1. the gas-phase dissociative ionization e⁻ + InFBr → InBr⁺ + F + 2 e⁻: ωB97M-V//ωB97X-D3(BJ) (remark: not checked against measurements) thermochemical threshold energy at 0 K 11.98 eV
2. clean (111) surface of iridium, C atom (bonded to 3 H and C; C-C 1.52 Å) of intact adsorbed Ru(EtCp)2, 0.98 nm⁻² coverage: r2SCAN on r2SCAN+rVV10 geometries (remark: partly dissociated, with a bond stretched by over 18%; at best metastable, as a reacted form is lower) Bader charge of C (ground state) 0.01 e
3. the gas-phase dissociative ionization e⁻ + YO(OH) → YO + OH⁺ + 2 e⁻: PBE0-D3(BJ)//ωB97X-D3(BJ) (remark: not checked against measurements) thermochemical threshold energy at 0 K 17.41 eV
4. the reaction SiI3N(CH3)2* → N(CH3)2* + SiI3* on Si-terminated tetragonal MoSi2(112): harmonic transition-state theory on RPBE//rev-vdW-DF2 (remark: only an estimate, as no saddle converged; further bonds break past the saddle) log10 of the backward rate constant in s⁻¹ (300 °C, per site at unit coverages) -6.2, log10 of the reaction probability per collision from the gas (300 °C) -14.6
5. the gas-phase reaction Si(CH2Ph)F3 → SiF3 + CH2Ph: a collision-limit estimate on CCSD(T)//PBE0-D3(BJ) (remark: not checked against measurements) log10 of an upper bound on the high-pressure rate constant in s⁻¹ (200 °C) -21.0, log10 of an upper bound on the high-pressure rate constant in s⁻¹ (300 °C) -13.9, log10 of an upper bound on the high-pressure rate constant in s⁻¹ (400 °C) -8.9
6. La-substituted wurtzite Al$_{0.67}$Sc$_{0.33}$N (16.7% cation-site substitution), (0001) film, +1% biaxial strain, one Al$_{24}$Sc$_{16}$La$_{8}$N$_{48}$ SQS, single-domain: r2SCAN+rVV10 (remark: this method missed its lab check) piezoelectric constant d33,f of a clamped film (along its normal) 12.12 pm/V
7. F occupying the oxygen site in amorphous 1:3:2 In-Ga-Zn oxide, charge +1, as a fluoride ion, with F bonded to Ga at 2.06 Å, Zn at 2.12 Å, Zn at 2.17 Å, Zn at 2.43 Å: DFT-r2SCAN (remark: a learned potential made the glass) highest harmonic wavenumber of the defect's atoms, with the host held 350 cm-1, Bader charge of that F -0.81 e
8. W in Im-3m, step along [001] on the (110) surface, one atomic layer in height, derived from (320) without reconstruction, steps separated by terraces of width 11.2 Å: RPBE on rescaled PBEsol geometries (remark: the same calculation in r2SCAN+rVV10 missed its lab check) step formation energy per period 863 meV, step formation energy per length 270.0 meV/Å
9. Mo in Im-3m, step along [1-10] on the (110) surface, unreconstructed, one layer high, from the vicinal (5 5 -2) surface with terraces 7.8 Å wide, mean over the Mo atoms with 10 neighbours within 3.25 Å: DFT-PBEsol outward displacement from the bulk site (normal to the vicinal surface) -0.10 Å, mean change in its bond lengths from the bulk -1.5 %, centre of its occupied d states (relative to the Fermi level) -2.34 eV
10. the gas-phase oxidative addition RhH(CO)3 + SiH2Cl2 → RhH(SiH2Cl)Cl(CO)3: CCSD(T)//ωB97X-D3(BJ) (remark: the same calculation in ωB97M-V missed its lab check on transition metals' reaction enthalpies) reaction enthalpy at 298 K -0.8 kJ/mol
11. ferroelectric LiTaO3 in R3c, C on Li's site: DD-RSH-CAM (remark: this charge state isn't settled) distance from the C atom to its nearest neighbour, O (charge +3) 1.29 Å, displacement of the C atom from the lattice site (charge +3) 0.60 Å, distance from the C atom to its nearest neighbour, O (charge +1) 1.15 Å, displacement of the C atom from the lattice site (charge +1) 0.60 Å
12. gaseous GaMe(NC4H8), name: methyl(pyrrolidino)gallium: ωB97M-V//ωB97X-D3(BJ) (remark: not checked against measurements) adiabatic electron affinity 1.32 eV
13. single Mo atom adsorbed on monolayer MoTe$_{2}$: transition-state theory on HSE06//r2SCAN+rVV10 with r2SCAN+rVV10's prefactor (remark: the same calculation in r2SCAN+rVV10 missed its lab check on barriers; the adatom is metastable, as it's lower once it enters or rearranges the surface; functionals disagree on its spin; only a scale, as the barrier is under 3 kT) rate per path of hopping in the easiest direction (400 °C) 1.8e+11 s⁻¹
14. In-Ga-Zn oxide (amorphous, 1:1:2 metal atomic ratio), Zn atom (bonded to 4 O; 2.85 Å from the defect) at interstitial H (charge +1; as a hydroxyl; nearest metals Zn at 2.5 Å, Zn at 2.6 Å, In at 2.8 Å, Zn at 2.8 Å and Zn at 2.9 Å): DFT-r2SCAN (remark: such values missed their lab check; a learned potential made the glass) quadrupole coupling C_Q of ⁶⁷Zn 27.6 MHz, field-gradient asymmetry η 0.77
15. rearranged bare (0001) surface of β-Si$_{3}$N$_{4}$ after chlorine replaces 4.0 nitrogen atoms per square nanometer in a ratio of 3 Cl to one N, reaction N(surface) + 3 HCl(g) → 3 Cl(surface) + NH3(g), 1.50 nm^2 surface supercell: r2SCAN+rVV10 (remark: not checked against measurements; a rebuilt layer, which a real surface needn't reach; its edge-sharing tetrahedra may be unusually reactive) mean reaction energy (from zero up to this coverage) -3.80 eV, mean reaction energy (from 2.7 per nm² up to this coverage) -0.64 eV
16. amorphous InGaZnO$_{4}$ with a low mass density of 5.53 g cm⁻³, In atom (bonded to 5 O; 3.79 Å from the defect) at an O vacancy holding two H (charge 0; as two H on metals; the missing O was bonded to 1 Ga and 2 Zn; nearest metals Zn at 1.7 Å, Ga at 2.2 Å, Zn at 2.6 Å, Zn at 3.3 Å and Ga at 3.7 Å): LAK on r2SCAN geometries (remark: such values missed their lab check, which had only other elements; a learned potential made the glass; includes a lasting rearrangement of the glass) quadrupole coupling C_Q of ¹¹⁵In -183 MHz